Crystal  Space group  Case  Method  Remark  Result
vacancy-compensated Mg-doped Pca2₁ ZrO2, Mg on 3.12% of cation sites and vacancies on 1.56% of O sites  -  (111) layer under equibiaxial strain of +3%, one Zr31MgO63 special quasi-random cell, domain-wall-free switching with interchange of spacer and polar sublayers  r²SCAN+rVV10  the polar phase is strongly distorted  volume per cation site (at the transition state) 34.86 Å³; calculated band gap (at the transition state) 4.19 eV
free-standing (-101) slab of monoclinic (P21/c) Hf0.5Zr0.5O2 with 8 cation layers  -  layered Hf/Zr ordering, 1 adsorbed HCl per face, 35 Å² surface cell  one-shot HSE06 on r²SCAN+rVV10 orbitals and geometries  not checked against measurements  surface energy (mean of both faces, relative to the crystal and free HCl at 0 K) 0.38 J/m2; energy relative to the bulk monoclinic (P21/c) phase and free HCl at 0 K 105.0 meV per cation; energy change from the bare film (per HCl taken up, negative if favorable) -2.253 eV
beta-Si3N4  P63/m  interstitial N, in its lowest form at each charge  hybrid DFT (HSE06)  not checked against measurements  relaxation volume (charge 0) 11.5 Å³
amorphous InGaZnO4 quenched at 270 K/ps  -  O atom (bonded to 1 In, 1 Ga and 2 Zn; 2.84 Å from the defect) at an O vacancy holding two H (charge 0; as two H on metals; the missing O was bonded to 1 In, 1 Ga and 2 Zn; nearest metals Ga at 1.9 Å, Zn at 2.1 Å, Zn at 3.1 Å, In at 3.3 Å and In at 3.4 Å)  DFT (r2SCAN)  not checked against measurements; a learned potential made the glass; includes a lasting rearrangement of the glass; with the core hole its sign may differ  initial-state O 1s binding-energy shift (relative to its element's mean in the defect-free film) 0.31 eV; initial-state O 1s binding-energy shift (relative to the same atom without the defect) -0.05 eV
single rhodium adatom on the hydrogen-terminated (111) surface of silicon (one hydrogen atom per top-layer atom)  -  -  r²SCAN+rVV10  this method missed its lab check on barriers; it lies within the top layers, so is no ordinary adatom; may depend on the cell and k-mesh  hopping diffusion barrier in the easiest direction 1.187 eV
dissociation of adsorbed TaBr3 into TaBr2* and Br* on Al-terminated Al3Ta(110)  -  -  rev-vdW-DF2  -  Ta-Br distance in the transition state (breaking bond) 3.57 Å; magnitude of the transition state's imaginary frequency (rigid slab) 45 cm-1; net Bader charge on the adsorbate in the transition state -1.51 e; zero-point correction to the forward barrier -0.01 eV
dissociation of an isolated ReH2 molecule into ReH and H⁻ upon capture of a free electron  -  -  PBE0-D3(BJ)//ωB97X-D3(BJ)  not checked against measurements; a ground state's spin is unsure  thermochemical threshold energy at 0 K 2.12 eV
amorphous SiO2 with 4.1 OH per nm²  -  bis(ethylcyclopentadienyl)ruthenium adsorbed on a full inhibitor layer of 1,3-diisopropylimidazol-2-ylidene (bound by IiPr + H* → C9H17N2*; 0.7 per nm²), 1.45 nm² cell, gas at 10 Pa  transition-state theory on HSE06-D3(BJ)//r²SCAN+rVV10  not checked against measurements; one patch of a glass that a learned potential made; the slab has a lower form; with estimated vibrations  log10 of the equilibrium fractional coverage by the intact molecule, ignoring reactions (250 °C) -6.0
non-crystalline In–Ga–Zn oxide with [In]:[Ga]:[Zn] = 1:3:6  -  O atom (bonded to 1 Ga and 2 Zn; 3.27 Å from the defect) at an O vacancy (charge 0; the missing O was bonded to 1 Ga and 2 Zn; nearest metals Ga at 1.5 Å, Zn at 1.6 Å, Zn at 2.6 Å, Ga at 2.9 Å and Zn at 3.7 Å)  DFT (r2SCAN)  such values missed their lab check; a learned potential made the glass; includes a lasting rearrangement of the glass  quadrupole coupling C_Q of ¹⁷O 3.78 MHz; field-gradient asymmetry η 0.55
second intermediate that forms as water, with the help of H3PO4, splits the Si–N bond of the silicon nitride model cluster SiF3-N(SiH3)2 in aqueous solution  -  3 further explicit waters, etchant at 1 mol/L, associative path; at this point: adduct  ωB97M-V/SMD//B3LYP-D4  -  Si-N Wiberg bond order (bond to the leaving group) 0.68; intrinsic atomic orbital charge on the central Si 1.95 e; intrinsic atomic orbital charge on the leaving N -1.32 e; Si-O Wiberg bond order (new bond) 0.69
the reactant complex of the gas-phase ligand exchange MoCl5 + Zn(C2H5)2 → Mo(C2H5)Cl4 + Zn(C2H5)Cl  -  doublet  PW6B95-D3(BJ)//ωB97X-D3(BJ)  not checked against measurements  enthalpy at 298 K relative to the separated reactants -26.3 kJ/mol
adsorption layer of CN on the (210) facet of TiSi (silicon termination, cell edges b < c < a)  -  surface cell area 0.97 nm²  optB88-vdW//rev-vdW-DF2  not checked against measurements  mean formation energy per adsorbate (1.0 per nm², against CH4(g), NH3(g) and H2(g)) 1.88 eV; mean formation energy per adsorbate (2.1 per nm², against CH4(g), NH3(g) and H2(g)) 1.95 eV; mean formation energy per adsorbate (3.1 per nm², against CH4(g), NH3(g) and H2(g)) 2.08 eV; mean formation energy per adsorbate (4.1 per nm², against CH4(g), NH3(g) and H2(g)) 2.13 eV; mean formation energy per adsorbate (6.2 per nm², against CH4(g), NH3(g) and H2(g)) 2.31 eV; mean formation energy per adsorbate (8.2 per nm², against CH4(g), NH3(g) and H2(g)) 2.46 eV
gaseous BCl2(StBu)⁺  -  doublet, cation of: (tert-butanethiolato)dichloroborane  ωB97X-D3(BJ)  -  Hirshfeld charge on the B atom 0.17 e; Hirshfeld charge on each Cl atom 0.06 e; Hirshfeld charge on the tert-butanethiolato ligand 0.71 e; Hirshfeld spin population on the B atom 0.02; Hirshfeld spin population on each Cl atom 0.03; Hirshfeld spin population on the tert-butanethiolato ligand 0.91
reaction MoO2(acac)2* → MoO2(acac)* + acac* on Mo(111)  -  acac: acetylacetonate  rev-vdW-DF2  this method puts whole depositions too far uphill  reaction energy (each species adsorbed separately) -1.38 eV
bare Co(0001)  -  surface Co atom (bonded to 9 Co, and to S of the adsorbate; 0.1 Å above the adsorbate-free surface's top heavy atom; one of 2 alike) beside reacted BuSH (split into C4H9S (on Co) and H (on Co)), coverage 1.19 per nm²  r²SCAN ΔSCF on r²SCAN+rVV10 geometries  its lab check passed, but had no case like this; its calibration, in a metal, may not carry over; other products may be lower; about the mean of a spin-split line  core-level Co 2p3/2 binding energy (from the Fermi level, calibrated to one measured line) 778.29 eV
a-Al2O3 (7.2 OH/nm²)  -  reaction O-[C3H9Si]* + Mo(NtBu)2(NMe2)2 → O-Mo(NtBu)2(NMe2)* + [C3H9Si]NMe2 (Mo(NtBu)2(NMe2)2 = bis(tert-butylimido)bis(dimethylamido)molybdenum) at a full inhibitor layer of (dimethylamino)trimethylsilane (bound by SiMe3(NMe2) + H* → SiC3H9* + C2H7N; 2.7 per nm²), less one molecule per cell,, 1.11 nm² supercell  rev-vdW-DF2//r²SCAN+rVV10  not checked against measurements; crowded by its periodic images; one patch of a glass that a learned potential made; the slab has a lower form  activation barrier (from the adsorbed state) 1.72 eV